DFT results

crystal  case  theory  remark  harmonic wavenumber [cm-1]
otherwise H-covered Si(110)  loss peak (mostly the Si-H stretch of SiH bonded to Ge and two Si) in the infrared difference spectrum (after less before, reacting groups only, field normal to the surface, 20 cm-1 line width) of the step GeH3* → GeH* + H2(g) (at two bonded surface atoms (Ge-GeH3 and Ge-H)), 1.3 nm² cell  r²SCAN+rVV10  the product may have lower forms  2149
a-SiO2 (4.1 OH/nm²)  band of the bend of OH bonded to Si (mixed with the Si-O stretch of OH bonded to Si; motion of the slab's own bonds; the higher in wavenumber of 2 such; one mode per cell) at the reacting site before the step O-H* + SiHCl3 → O-SiHCl2* + HCl, lateral cell size 1.5 nm²  rev-vdW-DF2  such values missed their lab check in r2SCAN+rVV10; one small patch, and a learned potential made the glass; less sure, as it couples to atoms that were held  852